Calculated properties

According to GGA-PBEsol, BST50 (Amm2, no. 38) (at 4 GPa) has a mean electron mass of 0.58 electron masses. According to GGA-PBEsol, Ba1 O6 Pb1 Sr1 Zr1 (Pmmm, no. 47) (on the lattice of BaSrZrTiO6) has a mean electron mass of 0.33 electron masses. According to GGA-PBE, Ge1 O6 Si2 (C2, no. 5) has a mean electron mass of 0.54 electron masses. At the DFT-LDA level, Bi1 Cu1 O1 Se1 (P4/nmm, no. 129) (-3% biaxial strain in the (110) plane, other dimensions held) shows a mean electron mass of 0.19 electron masses.